Simulation summary

We ran PBEsol on HSE06 geometries on the Ti-O pair (Ti_Al–O_N) in aluminum nitride (charge 0, spin 1, about Cs symmetry, nucleus: Al with 4 N at 1.85 to 1.92 Å, 2.98 Å from the atom with the most spin, mean of 2 alike) (remark: the isotropic part lacks core polarization) and found that its isotropic ²⁷Al hyperfine coupling a is 9.11 MHz and its axial ²⁷Al hyperfine coupling b (A∥ = a + 2b) is 0.44 MHz. When the N-Ga pair (N_O–Ga_Al) in α-alumina (charge 0, spin 1/2, about C1 symmetry, nucleus: Al with 5 O at 1.84 to 2.02 Å and 1 N at 2.03 Å, 2.03 Å from the atom with the most spin) is calculated with r2SCAN on HSE06 geometries (remark: the isotropic part lacks core polarization), the isotropic ²⁷Al hyperfine coupling a is 1.49 MHz and the axial ²⁷Al hyperfine coupling b (A∥ = a + 2b) is 3.33 MHz.